Calculated properties

methylated a-SiO2 slab modeling SiOCH, bearing 2.8 Si-CH3 groups and 1.4 OH groups per nm², reaction O-H* + Ta(NMe2)5 → O-Ta(NMe2)4* + HNMe2 (Ta(NMe2)5 = pentakis(dimethylamido)tantalum) at a full inhibitor layer of acetic acid (bound by AcOH + OH* → C2H3O2* + H2O; 0.7 per nm²), 1.45 nm² cell, gas at 10 Pa | transition-state theory on optB88-vdW//r²SCAN+rVV10 (remark: not checked against measurements; one patch of a glass that a learned potential made; the slab may have a lower form; with estimated vibrations) | log10 of the site-normalised net rate (s⁻¹) at 150 °C, parallel reactions not considered -1.5 | log10 of the site-normalised net rate (s⁻¹) at 250 °C, parallel reactions not considered -1.6 | log10 of the site-normalised net rate (s⁻¹) at 350 °C, parallel reactions not considered -1.7
amorphous Si3N4 with 4.3 NH2 and 4.3 NH per nm², reaction RuCpEt(CO)2 → Ru(C5H5)Et(CO)* + CO (RuCpEt(CO)2 = dicarbonyl(cyclopentadienyl)(ethyl)ruthenium) at a full inhibitor layer of acetylacetone (enol) (bound by Hacac + NH2* → C5H7O2* + NH3; 3.4 per nm²), less one molecule per cell,, 1.16 nm² cell, gas at 10 Pa | transition-state theory on ωB97M-V//r²SCAN+rVV10 (remark: not checked against measurements; a higher saddle may lie on the way; its edge-sharing tetrahedra may be unusually reactive; no saddle was found; one patch of a glass that a learned potential made; the products lie above the transition state; the slab has a lower form; with estimated vibrations) | log10 of the site-normalised net rate (s⁻¹) at 150 °C, parallel reactions not considered -21.5 | log10 of the site-normalised net rate (s⁻¹) at 250 °C, parallel reactions not considered -17.8 | log10 of the site-normalised net rate (s⁻¹) at 350 °C, parallel reactions not considered -15.3
bare Ru(0001) slab, reaction Ru(dmbd)(CO)3 → C9H9O3Ru* + H* (by C-H scission; Ru(dmbd)(CO)3 = tricarbonyl(2,3-dimethylbutadiene)ruthenium) at a full inhibitor layer of pyridine (bound by pyridine → pyridine*; 2.5 per nm²), 1.57 nm² cell, gas at 10 Pa | transition-state theory on rev-vdW-DF2//r²SCAN+rVV10 (remark: not checked against measurements; assumes that the H is carried off; with estimated vibrations) | log10 of the site-normalised net rate (s⁻¹) at 150 °C, parallel reactions not considered -20.1 | log10 of the site-normalised net rate (s⁻¹) at 250 °C, parallel reactions not considered -16.8 | log10 of the site-normalised net rate (s⁻¹) at 350 °C, parallel reactions not considered -14.5
amorphous HfO2 with 6.7 OH per nm², reaction O-H* + HfCp2Me2 → O-Hf(C5H5)2Me* + CH4 (HfCp2Me2 = bis(cyclopentadienyl)dimethylhafnium) at a full inhibitor layer of aniline (bound by aniline + OH* → C6H6N* + H2O; 4.2 per nm²), less one molecule per cell,, 1.19 nm² cell, gas at 10 Pa | transition-state theory on HSE06-D3(BJ)//r²SCAN+rVV10 (remark: not checked against measurements; a surface atom is drawn up, over an unknown barrier; one patch of a glass that a learned potential made; with estimated vibrations) | log10 of the site-normalised net rate (s⁻¹) at 150 °C, parallel reactions not considered -18.8 | log10 of the site-normalised net rate (s⁻¹) at 250 °C, parallel reactions not considered -15.7 | log10 of the site-normalised net rate (s⁻¹) at 350 °C, parallel reactions not considered -13.6
amorphous Al2O3 film surface with an areal OH density of 7.2/nm², reaction MoCl5 → MoCl4* + Cl* at a full inhibitor layer of trichloro(propyl)silane (bound by Si(nPr)Cl3 + H* → SiC3H7Cl2* + HCl; 2.7 per nm²), less one molecule per cell,, 1.11 nm² cell, gas at 10 Pa | transition-state theory on optB88-vdW//r²SCAN+rVV10 (remark: not checked against measurements; one patch of a glass that a learned potential made; the product can fall back, so it assumes a further step that takes 1 s; the slab has a lower form; with estimated vibrations) | log10 of the site-normalised net rate (s⁻¹) at 250 °C, parallel reactions not considered -8.3 | log10 of the site-normalised net rate (s⁻¹) at 400 °C, parallel reactions not considered -9.4 | log10 of the site-normalised net rate (s⁻¹) at 550 °C, parallel reactions not considered -10.2